DFT results

Tl₂La₂PaS₆ [No. 12] was studied in r²SCAN+rVV10 shifted to the HSE06 gap, where its refractive index at long wavelengths equals 2.32, its electronic permittivity equals 5.36, its refractive index at 589 nm equals 2.60, its birefringence at long wavelengths equals 0.102, its birefringence at 589 nm equals 0.285 and its onset of direct absorption at 1 per μm equals 2.15 eV.
KBa₂PaO₅ [No. 71] was studied in r²SCAN shifted to the HSE06 gap, where its refractive index at long wavelengths equals 1.85, its electronic permittivity equals 3.43, its refractive index at 589 nm equals 1.88, its birefringence at long wavelengths equals 0.061, its birefringence at 589 nm equals 0.064 and its Abbe number equals 36.
Within r²SCAN+rVV10 shifted to the HSE06 gap, RbCa₂NpBr₈ [No. 10] is found to have a refractive index at long wavelengths of 1.72, an electronic permittivity of 2.96, a refractive index at 589 nm of 1.75, a birefringence at long wavelengths of 0.036, a birefringence at 589 nm of 0.041 and a Abbe number of 38.
Within r²SCAN+rVV10 shifted to the HSE06 gap, α-trimagnesium dibismuthide [No. 164] is found to have a refractive index at long wavelengths of 3.96, an electronic permittivity of 15.7, a refractive index at 589 nm of 4.91, a birefringence at long wavelengths of 0.357, a birefringence at 589 nm of 0.073 and an onset of direct absorption at 1 per μm of 0.78 eV.
K₂CuBr₂Cl₂ [No. 65] was studied in r²SCAN+rVV10 shifted to the HSE06 gap, where its refractive index at long wavelengths equals 1.76, its electronic permittivity equals 3.08, its refractive index at 589 nm equals 1.89, its birefringence at long wavelengths equals 0.269, its birefringence at 589 nm equals 0.435 and its onset of direct absorption at 1 per μm equals 2.56 eV.
Within r²SCAN shifted to the HSE06 gap, NH₄KI₂ [No. 141] is found to have a refractive index at long wavelengths of 1.71, an electronic permittivity of 2.92, a refractive index at 589 nm of 1.75, a birefringence at long wavelengths of 0.012, a birefringence at 589 nm of 0.012 and a Abbe number of 26.
C₁₃H₂₁Cl₂FN₂Pd [No. 2] was studied in r²SCAN+rVV10 shifted to the HSE06 gap, where its refractive index at long wavelengths equals 1.73, its electronic permittivity equals 2.99, its refractive index at 589 nm equals 1.76, its birefringence at long wavelengths equals 0.203, its birefringence at 589 nm equals 0.226 and its Abbe number equals 30.
Within r²SCAN shifted to the HSE06 gap, chalcopyrite NaPN₂ is found to have a refractive index at long wavelengths of 1.91, an electronic permittivity of 3.65, a refractive index at 589 nm of 1.94, a birefringence at long wavelengths of 0.029, a birefringence at 589 nm of 0.031 and a Abbe number of 47.
Ba2HfOS3 [Immm] was studied in r²SCAN shifted to the HSE06 gap, where its refractive index at long wavelengths equals 2.30, its electronic permittivity equals 5.29, its refractive index at 589 nm equals 2.42, its birefringence at long wavelengths equals 0.144, its birefringence at 589 nm equals 0.197 and its onset of direct absorption at 1 per μm equals 2.85 eV.
Within r²SCAN+rVV10 shifted to the HSE06 gap, Cs₂TcOBr₅ [No. 107] is found to have a refractive index at long wavelengths of 1.94, an electronic permittivity of 3.77, a refractive index at 589 nm of 2.07, a birefringence at long wavelengths of 0.009, a birefringence at 589 nm of 0.007 and an onset of direct absorption at 1 per μm of 2.71 eV.
Within r²SCAN+U shifted to the HSE06 gap, LiTlNiF₆ [No. 102] is found to have a refractive index at long wavelengths of 1.60, an electronic permittivity of 2.55, a refractive index at 589 nm of 1.62, a birefringence at long wavelengths of 0.043, a birefringence at 589 nm of 0.046 and a Abbe number of 35.
SrLaCuTe₂Se [No. 63] was studied in r²SCAN+rVV10 shifted to the HSE06 gap, where its refractive index at long wavelengths equals 2.80, its electronic permittivity equals 7.82, its refractive index at 589 nm equals 3.25, its birefringence at long wavelengths equals 0.009, its birefringence at 589 nm equals 0.152 and its onset of direct absorption at 1 per μm equals 1.97 eV.
Within r²SCAN shifted to the HSE06 gap with spin–orbit coupling, Rb₂TlAsF₆ [No. 146] is found to have a refractive index at long wavelengths of 1.63, an electronic permittivity of 2.66, a refractive index at 589 nm of 1.66, a birefringence at long wavelengths of 0.031, a birefringence at 589 nm of 0.037 and a Abbe number of 31.
Within r²SCAN shifted to the HSE06 gap, AuIrSe₄ [No. 10] is found to have a refractive index at long wavelengths of 3.91, an electronic permittivity of 15.3, a refractive index at 589 nm of 4.70, a birefringence at long wavelengths of 0.762, a birefringence at 589 nm of 1.453 and an onset of direct absorption at 1 per μm of 1.31 eV.
Within r²SCAN+rVV10 shifted to the HSE06 gap, C₂₂H₁₄BrN₃ [No. 9] is found to have a refractive index at long wavelengths of 1.91, an electronic permittivity of 3.63, a refractive index at 589 nm of 2.01, a birefringence at long wavelengths of 0.503, a birefringence at 589 nm of 0.654 and a Abbe number of 8.6.
ZnPd(NH₃)₄(C₂O₄)₂·4H₂O [No. 23] was studied in r²SCAN+rVV10 shifted to the HSE06 gap, where its refractive index at long wavelengths equals 1.58, its electronic permittivity equals 2.48, its refractive index at 589 nm equals 1.59, its birefringence at long wavelengths equals 0.159, its birefringence at 589 nm equals 0.168 and its Abbe number equals 51.
MnIn(BO₃)₂ [No. 2] was studied in r²SCAN+U shifted to the HSE06 gap, where its refractive index at long wavelengths equals 1.91, its electronic permittivity equals 3.63, its refractive index at 589 nm equals 1.95, its birefringence at long wavelengths equals 0.229, its birefringence at 589 nm equals 0.270 and its Abbe number equals 24.
Within r²SCAN shifted to the HSE06 gap, Zn2SnSiN4 [I-4] is found to have a refractive index at long wavelengths of 2.27, an electronic permittivity of 5.17, a refractive index at 589 nm of 2.37, a birefringence at long wavelengths of 0.006, a birefringence at 589 nm of 0.005 and a Abbe number of 15.
KCuPO4 [P21] was studied in r²SCAN shifted to the HSE06 gap, where its refractive index at long wavelengths equals 1.65, its electronic permittivity equals 2.73, its refractive index at 589 nm equals 1.68, its birefringence at long wavelengths equals 0.038, its birefringence at 589 nm equals 0.053 and its Abbe number equals 25.
Ac₃Cu₂RhO₉ [No. 12] was studied in r²SCAN shifted to the HSE06 gap, where its refractive index at long wavelengths equals 3.61, its electronic permittivity equals 13.0, its refractive index at 589 nm equals 2.82, its birefringence at long wavelengths equals 0.641, its birefringence at 589 nm equals 1.434 and its onset of direct absorption at 1 per μm equals 1.22 eV.
Within r²SCAN+rVV10 shifted to the HSE06 gap, C₁₄H₁₁NO₂S [No. 2] is found to have a refractive index at long wavelengths of 1.80, an electronic permittivity of 3.24, a refractive index at 589 nm of 1.85, a birefringence at long wavelengths of 0.204, a birefringence at 589 nm of 0.239 and a Abbe number of 23.
Within r²SCAN shifted to the HSE06 gap, Cs2Rb2PuO6 [C2/m] is found to have a refractive index at long wavelengths of 1.82, an electronic permittivity of 3.32, a refractive index at 589 nm of 1.89, a birefringence at long wavelengths of 0.031, a birefringence at 589 nm of 0.036 and an onset of direct absorption at 1 per μm of 3.77 eV.
Within r²SCAN+rVV10 shifted to the HSE06 gap, Tl₂CeMgSe₄ [No. 10] is found to have a refractive index at long wavelengths of 2.88, an electronic permittivity of 8.30, a refractive index at 589 nm of 3.50, a birefringence at long wavelengths of 0.214, a birefringence at 589 nm of 0.476 and an onset of direct absorption at 1 per μm of 1.78 eV.
Within r²SCAN shifted to the HSE06 gap, Mn₃Sc₃Se₈ [No. 166] is found to have a refractive index at long wavelengths of 3.29, an electronic permittivity of 10.9, a refractive index at 589 nm of 2.76, a birefringence at long wavelengths of 0.597, a birefringence at 589 nm of 0.497 and an onset of direct absorption at 1 per μm of 0.76 eV.